Calculated properties

Mn at a (11-21)[1-100] STGB in hcp Ru, taking the place of ruthenium atoms, 2.39 solute atoms per square nanometre | DFT-LDA | m_Mn, magnetic moment of the Mn solute: 1.94 Bohr magnetons